Simulation summary

At the r2SCAN+rVV10 level, BaWC$_2$ (space group Pbca, orthorhombic) shows a volumetric mass density of 7.62 g/cc, an energy above the convex hull of competing phases of 227 meV/atom and a cohesive energy of 6.45 eV atom⁻¹. At the HSE06 level, TiSi7C8 (space group P3m1) shows a volumetric mass density of 3.33 g/cc and an energy above the convex hull of competing phases of 151 meV/atom. According to AFQMC on cohesion (with the RPA's size correction), ZnMo$_2$O$_7$ (space group R$\bar{3}$, rhombohedral) has an AFQMC cohesive energy of 5.20 eV atom⁻¹ and a relative correlation contribution to the cohesive energy of 56 %. At the r2SCAN level, Ca$_3$AlAs$_3$ (space group P6$_3$/m, hexagonal) shows a cell volume per atom of 28 Å3/atom. According to r2SCAN, Lu3SnB (space group Pm-3m) has a compression modulus of 77 GPa. At the r2SCAN level, BaZrSnO$_5$ (space group R$\bar{3}$m, rhombohedral) shows a volumetric mass density of 6.35 g/cc, an energy above the convex hull of competing phases of 66 meV/atom and a cohesive energy of 6.04 eV atom⁻¹. According to r2SCAN, Sc5MgSi (space group P21/m) (remark: the magnetic order is undecided) has a net magnetization of 0.1 μ_B/atom. According to r2SCAN+rVV10, Pt$_2$In$_2$Te$_5$ (space group P6$_3$/mmc, hexagonal) has a cell volume per atom of 26 Å3/atom. At the r2SCAN+U level, Fe$_2$OsO$_6$ (space group P4$_2$/mnm, tetragonal) shows a cell volume per atom of 11 Å3/atom. According to r2SCAN+rVV10, NbNSe (space group Pmmn, orthorhombic) has a calculated VBM–CBM gap of 0.0 eV. According to an optimally tuned hybrid (PBE-based), CaLuAgTe$_3$ (space group Pnma, orthorhombic) has an optimally tuned short-range exact-exchange fraction of 38.3 % and a position variance ⟨r²⟩ − ⟨r⟩² of the tuning Wannier function of 3.22 Å². At the r2SCAN level, TiMo$_4$Ga$_2$ (space group R$\bar{3}$m, rhombohedral) (remark: the magnetic order is undecided) shows a max. atomic moment of 0.35 μ_B, a magnetization of 0.05 T, a Fermi-level spin polarization magnitude of 5 % and a lowest energy among non-FM spin configurations, referenced to FM of 2 meV per magnetic atom. According to r2SCAN, the (210) surface of MoMnFe (space group P4122) has an electron work function of 4.1 eV. According to r2SCAN+rVV10, AgSi2As3 (space group Cc) (no spin) has a calculated VBM–CBM gap of 0.2 eV. According to r2SCAN+U, MgV$_2$O$_3$ (space group I4/mmm, tetragonal) has a spin-spiral stabilization energy relative to the most stable collinear configuration of 15.2 meV per magnetic atom, a spin-spiral rotation angle per unit length of 850 ° per nm, a pitch length of the magnetic spiral of 4 angstrom and a spin-spiral turn angle between the closest neighbors that turn, measured from collinear alignment of 90 °. According to r2SCAN, Ca$_2$Al$_5$F$_{19}$ (space group P$\bar{1}$, triclinic) (NSP calculation) has a cell volume per atom of 11 Å3/atom.